Calculated properties

## B20 CoSi (#198), In dopant on a Si site, 1 out of 16
PET-OMat-S (machine-learned potential) results
ΔE_sub: 2.49 eV

## ordered W₀.₂₅Mo₀.₇₅Se₂ (#25), Ta dopant on a Mo site (site 1 of 3), 1 out of 6
DFT-LDA results
remark: doubtful: it includes the strain energy of another functional's geometry
ΔE_sub: -0.25 eV

## ordered GaSb₀.₅As₀.₅ (#25), S dopant on an As site (site 2 of 2), 1 out of 6
RPBE results
remark: doubtful: it includes the strain energy of another functional's geometry
ΔE_sub: 0.11 eV

## Sc₃TiN₄ (#221), Pb dopant on a Ti site, 1 out of 4
MACE-MPA-0 (machine-learned potential) results
ΔE_sub: 5.75 eV